First-principles data

crystal & space group & case & functional & remark & result \\
\hline
cubic In₄As₃P & P4̄3m, cubic & As_P, at the allowed chemical potentials that minimize its formation energy & r2SCAN+rVV10 with HSE06 band edges & - & formation energy with Fermi level in mid gap 0.00 eV \\
tetragonal tungsten(VI) oxytetrafluoride & I4, tetragonal & Hᵢ & DD-RSH-CAM & further charges may be stable & transition level above valence band (+1/0) 6.19 eV; transition level below conduction band (+1/0) 2.85 eV \\
LaMnSbO & P4/nmm & (100) surface, ending in LaMnSbO over LaMnSbO & r2SCAN meta-GGA & - & moment within spheres of topmost atoms (Mn) 4.14 μB \\
corundum (aluminum(III) oxide) & - & Hf_Al-C_Al & PBE0 & C_Al–Hf_Al(0) has rearranged away from the named sites; C_Al–Hf_Al(-2) has rearranged away from the named sites & transition level above valence band (0/-2) 6.25 eV \\
β-gallium sesquioxide & C2/m, monoclinic & Sn_Ga-Be_Ga & HSE06 hybrid DFT & - & binding energy (positive if they attract) (Be_Ga(0) + Sn_Ga(+1) → Be_Ga–Sn_Ga(+1)) 0.13 eV; binding energy (positive if they attract) (Be_Ga(-1) + Sn_Ga(+1) → Be_Ga–Sn_Ga(0)) 0.51 eV \\
Li2Mg2(SO4)3 & Pbcn & Al on Mg's site, in the growth that favours it most & r2SCAN with HSE06 band edges & - & formation energy with Fermi level in mid gap 1.68 eV \\
InAl2As3 & Cc & interstitial H & r2SCAN+rVV10 with HSE06 band edges & - & transition level above valence band (+1/-1) 0.93 eV; transition level below conduction band (+1/-1) 1.11 eV \\
monoclinic Ca₂AlMoO₆ & P2₁/c, monoclinic & (0 0 1) slab, Ca₂O₂ termination above 2 O, from the bulk band edges & HSE06 hybrid DFT & - & electron affinity 1.6 eV \\
tetragonal Y₂Cu₃Ga₄Al & P4̄m2, tetragonal & (1 0 0) slab, YCu₂Ga₂ termination above YCuGa₂Al and, on the other side, YCuGa₂Al termination above YCu₂Ga₂ & r2SCAN meta-GGA & - & mean surface energy 1.48 J/m²; mean tensile surface stress averaged over directions 1.6 N/m \\
rhombohedral Cu₃VTe₃S & R3m, rhombohedral & vanadium on the copper site, at the allowed chemical potentials that minimize its formation energy & r2SCAN with HSE06 band edges & - & formation energy with Fermi level at valence band top (charge +2) 2.10 eV; formation energy with Fermi level at valence band top (charge +1) 1.52 eV; formation energy with Fermi level at valence band top (charge 0) 1.78 eV; formation energy with Fermi level at valence band top (charge -1) 2.56 eV; formation energy with Fermi level at valence band top (charge -2) 3.67 eV \\
monoclinic HfO2 & P21/c & Mg on Hf's site next to N on O's site & HSE06 hybrid DFT & the host may rearrange around Mg_Hf–N_O(+5); Mg_Hf–N_O(+5) may not be converged; shallow levels aren't counted & highest stable charge 5 e \\
NbP2S6 & P1 & - & r2SCAN+rVV10 & - & layer net moment 1 μB per formula unit; layer thickness between outermost nuclei 3.29 Å; layer spacing in the crystal 6.34 Å; shortest contact between layers 3.65 Å \\